Crystal, Symmetry, Case, Functional, Result
ordered Cd0.6Hg0.4S0.6Se0.4, R3m, under biaxial strain of -1% in the (0001) plane, DFT-PBE, lowest optical phonon frequency at Γ (imaginary shown as negative) 18.71 cm^-1
GaAl2PAs2, P3m1, -0.75% uniaxial strain parallel to [0001], DFT-PBE, lattice constant a 4.006 Å; c-axis length 9.733 Å; theoretical density 3.738 g/cm³; mean nearest-neighbour distance 2.429 Å; shortest As–neighbor distance in the first coordination shell 2.459 Å; first-shell As bond distance (max.) 2.473 Å
CdI2-type MgI2, P-3m1, +1% biaxial strain in the (0001) plane, PBE+D3(BJ), hole effective mass (harmonic mean over directions) 0.605 mₑ; total energy per atom referenced to zero strain 1.167 meV atom⁻¹; mean biaxial stress (tension positive) 0.571 GPa
2H-copper indium oxide, P63/mmc, sheared by +2.4% between the [11-20] and [0001] axes, DFT-PBE, total energy per atom referenced to zero strain 0.494 meV atom⁻¹; σ_shear 0.452 GPa